## ordered ZnTe0.8Se0.2 [P3m1], Li in an interstitial position
r2SCAN+rVV10 results
remark: may include the filling of a band
interstitial lithium binding energy: -0.26 eV
insertion voltage V_ins (one Li atom added): -0.26 V

## Sr4Ti3O10 [I4/mmm], Li in an interstitial position
DFT (r2SCAN) results
remark: may include the filling of a band
interstitial lithium binding energy: -0.63 eV
insertion voltage V_ins (one Li atom added): -0.63 V

## wadsleyite (magnesium orthosilicate), Li in an interstitial position
DFT (r2SCAN) results
remark: may include the filling of a band
interstitial lithium binding energy: -2.83 eV
insertion voltage V_ins (one Li atom added): -2.83 V

## WC-type vanadium mononitride, Li in an interstitial position
DFT (r2SCAN) results
interstitial lithium binding energy: -3.31 eV
insertion voltage V_ins (one Li atom added): -3.31 V
effective volume of one added lithium atom: 6.7 Å³
ΔM_tot of the cell on adding one Li atom: 0.00 μ_B

## Cr3Si-type Nb3Si, Li in an interstitial position
DFT (r2SCAN) results
interstitial lithium binding energy: -2.57 eV
insertion voltage V_ins (one Li atom added): -2.57 V
effective volume of one added lithium atom: 13.4 Å³
ΔM_tot of the cell on adding one Li atom: 0.00 μ_B

## L12 HfAl3 [Pm-3m], interstitial Li
DFT (r2SCAN) results
interstitial lithium binding energy: -1.89 eV
insertion voltage V_ins (one Li atom added): -1.89 V
effective volume of one added lithium atom: 12.4 Å³
ΔM_tot of the cell on adding one Li atom: 0.00 μ_B

## MgHg2Se3 [Imm2], Li in an interstitial position
r2SCAN+rVV10 results
remark: may include the filling of a band
interstitial lithium binding energy: 1.03 eV
insertion voltage V_ins (one Li atom added): 1.03 V

## ordered ZnTe0.5Se0.5 [P-4m2], Li in an interstitial position
r2SCAN+rVV10 results
remark: may include the filling of a band
interstitial lithium binding energy: -0.30 eV
insertion voltage V_ins (one Li atom added): -0.30 V

## ScZr3N4 [Pm-3m], Li in an interstitial position
DFT (r2SCAN) results
interstitial lithium binding energy: -4.16 eV
insertion voltage V_ins (one Li atom added): -4.16 V
effective volume of one added lithium atom: 7.7 Å³
ΔM_tot of the cell on adding one Li atom: 0.00 μ_B

## Mg6Zn7 [R-3m], Li in an interstitial position
DFT (r2SCAN) results
remark: with one Zn atom pushed out of its site, with the framework broken
interstitial lithium binding energy: -0.99 eV

## ordered CdTe0.25Se0.75 [P-43m], Li in an interstitial position
r2SCAN+rVV10 results
remark: may include the filling of a band
interstitial lithium binding energy: 0.52 eV
insertion voltage V_ins (one Li atom added): 0.52 V

## Ti3MoC3 [Cmcm], Li in an interstitial position
DFT (r2SCAN) results
interstitial lithium binding energy: -2.87 eV
insertion voltage V_ins (one Li atom added): -2.87 V
effective volume of one added lithium atom: 7.7 Å³
ΔM_tot of the cell on adding one Li atom: 0.00 μ_B

## Ti4GeN2 [Cmcm], Li in an interstitial position
DFT (r2SCAN) results
interstitial lithium binding energy: -2.88 eV
insertion voltage V_ins (one Li atom added): -2.88 V
effective volume of one added lithium atom: 9.4 Å³
ΔM_tot of the cell on adding one Li atom: 0.00 μ_B

## Bi2Mg4O9 [P-3c1], Li in an interstitial position
DFT (r2SCAN) results
remark: may include the filling of a band
interstitial lithium binding energy: 2.02 eV
insertion voltage V_ins (one Li atom added): 2.02 V

## Ti2CN [R-3m], Li in an interstitial position
DFT (r2SCAN) results
interstitial lithium binding energy: -3.82 eV
insertion voltage V_ins (one Li atom added): -3.82 V
effective volume of one added lithium atom: 8.5 Å³
ΔM_tot of the cell on adding one Li atom: 0.00 μ_B

## LiTaO2 [P63/mmc], Li self-interstitial
DFT (r2SCAN) results
remark: may include the filling of a band
interstitial lithium binding energy: -2.99 eV
insertion voltage V_ins (one Li atom added): -2.99 V

## LaPd2Pt3 [P6/mmm], Li in an interstitial position
DFT (r2SCAN) results
interstitial lithium binding energy: 0.06 eV
insertion voltage V_ins (one Li atom added): 0.06 V
effective volume of one added lithium atom: 6.7 Å³
ΔM_tot of the cell on adding one Li atom: 0.00 μ_B

## Sc4ZrN5 [Immm], Li in an interstitial position
DFT (r2SCAN) results
interstitial lithium binding energy: -3.09 eV
insertion voltage V_ins (one Li atom added): -3.09 V
effective volume of one added lithium atom: 6.6 Å³
ΔM_tot of the cell on adding one Li atom: 0.00 μ_B

## Mg17GaAl11 [Cm], Li in an interstitial position
DFT (r2SCAN) results
interstitial lithium binding energy: -0.95 eV
insertion voltage V_ins (one Li atom added): -0.95 V
effective volume of one added lithium atom: 20.2 Å³
ΔM_tot of the cell on adding one Li atom: 0.00 μ_B

## BiIn3Te4 [I4/mmm], interstitial Li
r2SCAN+rVV10 results
remark: sensitive to the k-mesh
interstitial lithium binding energy: 0.64 eV
insertion voltage V_ins (one Li atom added): 0.64 V

## Sr2Pt4Si2As [I-4m2], interstitial Li
DFT (r2SCAN) results
interstitial lithium binding energy: 1.09 eV
insertion voltage V_ins (one Li atom added): 1.09 V
effective volume of one added lithium atom: 17.2 Å³
ΔM_tot of the cell on adding one Li atom: 0.00 μ_B

## Ti3GaC [Cmcm], Li in an interstitial position
DFT (r2SCAN) results
interstitial lithium binding energy: -2.82 eV
insertion voltage V_ins (one Li atom added): -2.82 V
effective volume of one added lithium atom: 11.6 Å³
ΔM_tot of the cell on adding one Li atom: 0.00 μ_B

## Sr6Cu3N5 [P42mc], Li in an interstitial position
DFT (r2SCAN) results
remark: may include the filling of a band
interstitial lithium binding energy: -1.42 eV
insertion voltage V_ins (one Li atom added): -1.42 V

## ordered MgTe0.5Se0.5 [R3m], Li in an interstitial position
r2SCAN+rVV10 results
remark: may include the filling of a band
interstitial lithium binding energy: -0.47 eV
insertion voltage V_ins (one Li atom added): -0.47 V